Computed values

We ran r2SCAN+rVV10 on Sr2CaIn2Bi4 in C2/m and found that its Re ε_r at 633 nm wavelength is 9.0 and its Im(ε) at 633 nm is 14.
We ran r2SCAN+rVV10 on tetragonal BaZn2SnBi in P4/nmm, tetragonal and found that its Re ε_r at 633 nm wavelength is 5.7 and its Im(ε) at 633 nm is 28.
We ran r2SCAN on tetragonal Fe2NiAuN in P4/mmm, tetragonal and found that its Re ε_r at 633 nm wavelength is 4.8 and its Im(ε) at 633 nm is 20.
When TiPt3 in Pmmn is calculated with r2SCAN, the Re ε_r at 633 nm wavelength is 15 and the Im(ε) at 633 nm is 30.
When monoclinic Ta8Nb2Au in C2/m, monoclinic is calculated with r2SCAN, the Re ε_r at 633 nm wavelength is -8.4 and the Im(ε) at 633 nm is 20.
We ran r2SCAN on orthorhombic TiCrB4 in Immm, orthorhombic and found that its Re ε_r at 633 nm wavelength is -1.1 and its Im(ε) at 633 nm is 22.
When orthorhombic Y2InSn in Amm2, orthorhombic is calculated with r2SCAN, the Re ε_r at 633 nm wavelength is 6.7 and the Im(ε) at 633 nm is 14.
We ran r2SCAN on rhombohedral Hf8C5 in R-3m, rhombohedral and found that its Re ε_r at 633 nm wavelength is 4.6 and its Im(ε) at 633 nm is 13.
When orthorhombic Sr4Pt3Au in Pmm2, orthorhombic is calculated with r2SCAN, the Re ε_r at 633 nm wavelength is 5.7 and the Im(ε) at 633 nm is 13.
When ZrTi2InC in P4/mmm is calculated with r2SCAN, the Re ε_r at 633 nm wavelength is 17 and the Im(ε) at 633 nm is 18.
When tetragonal BaPdAuGa2 in P4/nmm, tetragonal is calculated with r2SCAN, the Re ε_r at 633 nm wavelength is -13 and the Im(ε) at 633 nm is 16.
When orthorhombic Mg8Pt2Zn in Immm, orthorhombic is calculated with r2SCAN, the Re ε_r at 633 nm wavelength is -11 and the Im(ε) at 633 nm is 17.
We ran r2SCAN on trigonal LaCu2P2 in P-3m1, trigonal and found that its Re ε_r at 633 nm wavelength is 4.6 and its Im(ε) at 633 nm is 8.1.
When rhombohedral LiCa2Rh3 in R-3m, rhombohedral is calculated with r2SCAN, the Re ε_r at 633 nm wavelength is -0.12 and the Im(ε) at 633 nm is 14.
When tetragonal VNi6Al in P4/mmm, tetragonal is calculated with r2SCAN, the Re ε_r at 633 nm wavelength is -13 and the Im(ε) at 633 nm is 37.
When cubic Y2RhPd in Fm-3m, cubic is calculated with r2SCAN, the Re ε_r at 633 nm wavelength is -4.7 and the Im(ε) at 633 nm is 10.
When hexagonal Ti4CuGaC2 in P-6m2, hexagonal is calculated with r2SCAN, the Re ε_r at 633 nm wavelength is 5.3 and the Im(ε) at 633 nm is 14.
When cubic TiCuAuGa in F-43m, cubic is calculated with r2SCAN, the Re ε_r at 633 nm wavelength is 0.85 and the Im(ε) at 633 nm is 16.
When hexagonal Ca2IrIn3 in P6_3/mmc, hexagonal is calculated with r2SCAN, the Re ε_r at 633 nm wavelength is 0.81 and the Im(ε) at 633 nm is 23.
When tetragonal NiRh3Al4 in P4/mmm, tetragonal is calculated with r2SCAN, the Re ε_r at 633 nm wavelength is -1.3 and the Im(ε) at 633 nm is 13.
When cubic Ba3Ir4In4 in I-43m, cubic is calculated with r2SCAN, the Re ε_r at 633 nm wavelength is -0.07 and the Im(ε) at 633 nm is 15.
When CsCl-type MgRh in Pm-3m is calculated with r2SCAN, the Re ε_r at 633 nm wavelength is -4.9 and the Im(ε) at 633 nm is 10.
When orthorhombic SrNiAs2 in Cmcm, orthorhombic is calculated with r2SCAN, the Re ε_r at 633 nm wavelength is -0.87 and the Im(ε) at 633 nm is 12.
We ran r2SCAN on tetragonal VNi6Ga in P4/mmm, tetragonal and found that its Re ε_r at 633 nm wavelength is -13 and its Im(ε) at 633 nm is 35.
When orthorhombic Ho3In5 in Cmcm, orthorhombic is calculated with r2SCAN, the Re ε_r at 633 nm wavelength is -3.1 and the Im(ε) at 633 nm is 21.
We ran r2SCAN on trigonal Ca3Ni2Cu2P4 in P-3m1, trigonal and found that its Re ε_r at 633 nm wavelength is 0.29 and its Im(ε) at 633 nm is 11.
We ran r2SCAN+rVV10 on hexagonal ordered Sr0.5Ca0.5As in P-62m, hexagonal and found that its Re ε_r at 633 nm wavelength is 16 and its Im(ε) at 633 nm is 15.
We ran r2SCAN on BaPt4B4 in I4/m and found that its Re ε_r at 633 nm wavelength is 0.12 and its Im(ε) at 633 nm is 18.
We ran r2SCAN on tetragonal La2Ir3ZnP4 in P-4m2, tetragonal and found that its Re ε_r at 633 nm wavelength is 3.9 and its Im(ε) at 633 nm is 11.
When tetragonal Sr2Pd4PtSn3 in P-4m2, tetragonal is calculated with r2SCAN, the Re ε_r at 633 nm wavelength is -7.7 and the Im(ε) at 633 nm is 12.
We ran r2SCAN on tetragonal TmFe2B2 in I4/mmm, tetragonal and found that its Re ε_r at 633 nm wavelength is 4.0 and its Im(ε) at 633 nm is 22.
We ran r2SCAN on tetragonal Y4TlIn3 in P4/mmm, tetragonal and found that its Re ε_r at 633 nm wavelength is -4.7 and its Im(ε) at 633 nm is 25.